Calculated properties

Task: estimate the PBE+U result for hexagonal CrFP in P-6m2 (cell parameters taken from WPF).
Answer: calculated VBM–CBM gap 0.0 eV

Task: estimate the GGA-PBEsol result for tetragonal Ge3S2SnTe2 in P4/mmm (at 0.5 GPa).
Answer: calculated VBM–CBM gap 0.0 eV

Q: What does SCAN give for Cu2ZnZrSe4 in I-42m?
A: The calculated VBM–CBM gap is 1.0 eV.

Task: estimate the r²SCAN result for Mg2GeSiO6 in R3 (R3 order with 25% unlike pairs).
Answer: calculated VBM–CBM gap 5.1 eV